Computed values

Task: estimate the GGA-PBEsol result for a bismuth substitutional on silicon (BiSi) in Ca₃SiO (Imma) (sublattice concentration 1/8).
Answer: theoretical energy separation between the highest filled and lowest empty states 0.000 eV

Task: estimate the r²SCAN+D4 result for a nanosheet of diantimony tritelluride (P-3m1) (number of layers: 2).
Answer: theoretical E_g (direct) 0.708 eV

Q: What does LDA give for an iodine substitutional on selenium (ISe) in PtHfS₂Se₂ (P-3m1) (sublattice concentration 1/8)?
A: The theoretical maximum bandgap in the neighbourhood of the Fermi energy is 0.678 eV and the theoretical energy separation between the highest filled and lowest empty states is 0.000 eV.

Task: estimate the r²SCAN+SOC result for Au3Al3SeS5 (Cm).
Answer: energy relative to the composition-weighted average of AuAlS₂ and AuAlSe₂ in their R-3m forms 8.008 meV/atom

Q: What does LDA (VWN) give for Pt₂Ir₃La (P6/mmm)?
A: The density of electronic states g(E) within roughly 0.4 eV on either side of the Fermi level is 0.855 states/eV per atom.

Task: estimate the HISS result for a neutral nitrogen-on-phosphorus antisite defect (NP) in Ga₃BN₃P (P3m1) (calculated in a cell of 32 atoms).
Answer: theoretical maximum bandgap in the neighbourhood of the Fermi energy 2.188 eV and theoretical energy separation between the highest filled and lowest empty states 2.188 eV

Task: estimate the vdW-DF3-opt2 result for a (100) slab of Zr₃CP (Cmcm) (slab thickness = 5.2 Å) (remark: doubtful: it includes the strain energy of another functional's geometry).
Answer: surface formation energy 2.7 J/m2

Task: estimate the GGA-PBEsol result for GaCo₃Mn₂ (P-3m1).
Answer: lattice parameter a 3.976 Å and c lattice constant 9.761 Å

Task: estimate the DD-PBE0 result for W₂PbK₂O₈ (R-3m).
Answer: theoretical E_g 6.2 eV

Q: What does HSE give for a copper substitutional on iron (CuFe) in epsilon-iron monosilicide (sublattice concentration 1/16)?
A: The theoretical maximum bandgap in the neighbourhood of the Fermi energy is 0.875 eV and the theoretical energy separation between the highest filled and lowest empty states is 0.000 eV.
When undoped FeSi (P213) is measured, the band gap is 0.04 eV (approximate value, correlation-induced gap).

Task: estimate the HLE17 result for the (100) surface of Y3PSb2 (I4/mmm) (10.5 Å film) (remark: doubtful).
Answer: density of electronic states g(E) within roughly 0.2 eV on either side of the Fermi level 0.296 states/eV per atom

Q: What does r²SCAN give for a (0001) slab of Sc₃YMg₃ (P6₃/m) (slab thickness = 10.5 Å)?
A: The work function is 3.8 eV.

Q: What does r²SCAN give for W substituting for V in ZrV2O7 (Pa-3) (1 in 8) (remark: doubtful)?
A: The net μ_spin per cell is 0.454 μ_B and the maximum site-projected spin moment is 0.268 μ_B.

Q: What does GGA-PBEsol give for a (010) slab of CrWO₄ (Cmmm) (slab thickness = 6.7 Å) (remark: not the ground state)?
A: The density of electronic states g(E) within roughly 0.2 eV on either side of the Fermi level is 0.445 states/eV per atom, the spin polarization ratio near the Fermi energy is 37.96 % and the maximum site-projected spin moment is 2.644 μ_B.

Task: estimate the PET-OMat-S+D3(BJ) (machine-learned potential) result for a nanosheet of TiZr₂S₄Se₂ (Cm) (number of layers: 2).
Answer: cleavage energy 0.5 J/m2

Task: estimate the r²SCAN+SOC result for the (11-20) surface of Sc2SnN (P63/mmc) (8.2 Å film).
Answer: surface formation energy 1.5 J/m2

Q: What does r²SCAN+SOC give for a (010) slab of HgCd₄S₄Se (Imm2) (slab thickness = 8.3 Å) (remark: doubtful: it includes the strain energy of another functional's geometry)?
A: The surface formation energy is 0.4 J/m2.

Q: What does LDA give for a (001) slab of ordered LaP₀.₂Sb₀.₈ (I4/mmm) (slab thickness = 15.9 Å)?
A: The density of electronic states g(E) within roughly 0.2 eV on either side of the Fermi level is 0.125 states/eV per atom.

Task: estimate the HSE result for the neutral radium vacancy (VRa) in AgRaLiAs₂ (I-4m2) (calculated in a cell of 25 atoms).
Answer: density of electronic states g(E) within roughly 0.4 eV on either side of the Fermi level 0.216 states/eV per atom

Task: estimate the vdW-DF3-opt1 result for a (11-20) slab of Ga₂IrBa (R-3m) (slab thickness = 6.4 Å).
Answer: work function 3.3 eV

Q: What does GW (G0W0@r²SCAN) give for CrFCl₂ (Immm)?
A: The theoretical maximum bandgap in the neighbourhood of the Fermi energy is 4.294 eV and the theoretical energy separation between the highest filled and lowest empty states is 4.294 eV.

Q: What does N12 give for the (101) surface of Mg5Pt3 (I4/mcm) (11.7 Å film) (remark: doubtful)?
A: The density of electronic states g(E) within roughly 0.2 eV on either side of the Fermi level is 0.430 states/eV per atom.

Q: What does GGA-PBEsol give for a (001) slab of GaAgCa₂N (P2₁/m) (slab thickness = 22.1 Å)?
A: The work function is 2.5 eV.

Q: What does optB88-vdW give for Mo₈CP₃ (P422) (remark: doubtful: it includes the strain energy of another functional's geometry)?
A: The energy relative to the composition-weighted average of Mo₂P and Mo₂C in their I4/mcm forms is 36.97 meV/atom.